{"formula": "AuF7V", "sg": "C2/m, No. 12", "xc": "r2SCAN linear response", "Curie-Weiss temperature by linear response [K]": -331}
{"formula": "Li2AgBiO4", "sg": "P2/m", "xc": "r2SCAN", "density [g/cm³]": 5.66, "cohesive energy [eV/atom]": 3.71}
{"formula": "F3Mn", "sg": "C2/c, No. 15", "case": "element: Li", "xc": "r2SCAN+U", "mean voltage of filling it with Li [V]": 4.08, "capacity on filling it with Li [mAh/g]": 116}
{"formula": "MnNiO2", "sg": "Fd-3m, No. 227", "xc": "r2SCAN+U", "largest altermagnetic splitting [eV]": 0.23, "mean altermagnetic splitting [eV]": 0.026, "lead of the best altermagnetic order over the best other [meV per magnetic atom]": 22.0}
{"formula": "Ca2FePdO4", "sg": "I4/mmm", "xc": "r2SCAN", "volume [Å³/atom]": 12.3}
{"formula": "Cl2Cu3O4Sr2", "sg": "I4/mmm, No. 139", "xc": "r2SCAN", "density [g/cm³]": 4.39, "cohesive energy [eV/atom]": 4.43}
{"formula": "NiH2", "sg": "I41/amd", "xc": "r2SCAN", "density [g/cm³]": 4.90, "cohesive energy [eV/atom]": 3.03, "states at Fermi level [per eV per atom]": 0.368}
{"formula": "LaO4Ti2", "sg": "Cmcm, No. 63", "xc": "r2SCAN", "formation energy [eV/atom]": -3.18}
{"formula": "Ir2SbSc", "sg": "I4/mmm, No. 139", "xc": "r2SCAN", "volume [Å³/atom]": 16.6}
{"formula": "LiScSe2", "sg": "R-3m, No. 166", "xc": "r2SCAN", "electronic permittivity by r2SCAN": 7.09}
{"formula": "Ga4Ti2Y", "sg": "I4/mmm, No. 139", "xc": "r2SCAN", "largest atomic moment [μB]": 0.76, "magnetisation [T]": 0.00, "size of the spin polarisation at Fermi level [%]": 0.0, "lead of parallel spins over the best other order [meV per magnetic atom]": -13}
{"formula": "ZnGeTe2", "sg": "Pnma", "xc": "r2SCAN+D4", "volume [Å³/atom]": 28.7}
{"formula": "TaHS2", "sg": "Cm", "xc": "r2SCAN+D3", "volume [Å³/atom]": 15.2}
{"formula": "CrO4Ti", "sg": "I41/a, No. 88", "xc": "r2SCAN+U", "largest atomic moment [μB]": 1.82, "magnetisation [T]": 0.39, "size of the spin polarisation at Fermi level [%]": 100}
{"formula": "GePaPt", "sg": "Cm, No. 8", "case": "ISPIN = 1", "xc": "r2SCAN", "formation energy [eV/atom]": -0.97}
{"formula": "Ga2Lu", "sg": "Imma, No. 74", "xc": "r2SCAN", "density [g/cm³]": 9.18, "energy above competing phases [meV/atom]": -22, "cohesive energy [eV/atom]": 3.97, "states at Fermi level [per eV per atom]": 0.43}
{"formula": "Cl6MnRu", "sg": "R-3, No. 148", "xc": "r2SCAN+U", "formation energy [eV/atom]": -1.00}
{"formula": "CeRu3Si2", "sg": "P6/mmm, No. 191", "xc": "r2SCAN", "density [g/cm³]": 8.50, "energy above competing phases [meV/atom]": 94, "cohesive energy [eV/atom]": 6.06, "states at Fermi level [per eV per atom]": 0.73}
{"formula": "Cd3Rh2Ti3", "sg": "P-62m, No. 189", "xc": "r2SCAN", "density [g/cm³]": 8.30, "energy above competing phases [meV/atom]": 33, "cohesive energy [eV/atom]": 3.94, "states at Fermi level [per eV per atom]": 0.61}
{"formula": "Ag3F7Ni2", "sg": "C2/m, No. 12", "xc": "r2SCAN+U", "formation energy [eV/atom]": -1.69}
{"formula": "CuF4Mg", "sg": "P21/c, No. 14", "xc": "r2SCAN", "remark": "the magnetic order is undecided", "net magnetic moment [μB/atom]": 0.17}
{"formula": "CoGe2Mn2", "sg": "C2/m, No. 12", "xc": "r2SCAN", "volume [Å³/atom]": 14.4}
{"formula": "HP2Rb3Zn", "sg": "Cm, No. 8", "xc": "HSE06", "computed band gap [eV]": 1.89}
{"formula": "EuOI", "sg": "P4/nmm", "xc": "r2SCAN+rVV10", "shear modulus [GPa]": 20, "Young's modulus [GPa]": 49}
{"formula": "Ba3As6P8", "sg": "C2/m", "xc": "HSE06", "computed band gap [eV]": 1.71}
{"formula": "KO10Pb2Ta3", "sg": "P1, No. 1", "xc": "r2SCAN", "bulk modulus [GPa]": 89}
{"formula": "CaMgSn", "sg": "F-43m, No. 216", "xc": "HSE06", "computed band gap [eV]": 0.97}
{"formula": "Ce2Ru5B4", "sg": "Fmmm", "case": "no spin", "xc": "r2SCAN", "shear modulus [GPa]": 78.3, "Young's modulus [GPa]": 208}
{"formula": "H2S2", "sg": "P21", "xc": "r2SCAN+D4", "lattice energy [kJ/mol]": 47.6}
{"formula": "Cu4Pd4Pt3", "sg": "C2/m, No. 12", "xc": "r2SCAN", "centre of the filled Cu d states [eV]": -2.17}
{"formula": "Br5CsSr2", "sg": "I4/mcm, No. 140", "xc": "DD-RSH-CAM with spin-orbit coupling", "computed band gap [eV]": 7.24}
{"formula": "MgSnSr", "sg": "P63mc, No. 186", "xc": "optB86b-vdW", "computed band gap [eV]": 0.00}